r2SCAN+rVV10 gives a (31-42) slab of rhombohedral Ho7PtI12 (R-3, No. 148) (top layer Ho, then Ho5PtI12) an E_surf of 0.50 J/m².

DFT (r2SCAN) gives the (101) surface of TaVW (Imma) (ending in VW2 over Ta) a work function of 5.05 eV.

r2SCAN with HSE06 band edges predicts that nitrogen replacing oxygen in tetragonal BiCuOSe (bismuth copper oxyselenide) (P4/nmm, No. 129) (in the growth regime where the defect forms most readily) has a defect formation energy at the valence band maximum (q = 0) of 2.44 eV and a defect formation energy at the valence band maximum (q = -1) of 2.44 eV.

r2SCAN+U+rVV10 predicts that the (111) surface of C20H28CoNa2O26 (P-1) (ending in HO3 over CH5O) has a Co magnetic moment (topmost sites, within atomic spheres) of 2.63 μ_B.

DFT (r2SCAN) predicts that a (101) slab of tetragonal KNaEuNbO5 (P4/nmm, No. 129) (top layer half a plane of Na, then 2 O) has an E_surf of 0.64 J/m².

r2SCAN with HSE06 band edges predicts that Li on Mg's site in Mg2SnGeP4 (I-4) (site 2c at 0 0.5 0.25, in the growth that favours it most) has a defect formation energy at the valence band maximum (q = +1) of 2.09 eV, a defect formation energy at the valence band maximum (q = 0) of 1.75 eV and a defect formation energy at the valence band maximum (q = -1) of 1.86 eV.

hybrid DFT (HSE06) predicts that a configurationally random alloy of V0.5Al1.5O3 (R-3c, No. 167) has a theoretical electronic band gap of 2.93 eV.

hybrid DFT (HSE06) predicts that silicon replacing gallium in monoclinic GaPoBr (P2_1/c, No. 14) has a (+1/0) CTL above the VBM of 1.62 eV, a (+1/0) CTL below the CBM of 0.57 eV, a (0/−1) CTL above the VBM of 1.81 eV and a (0/−1) CTL below the CBM of 0.38 eV.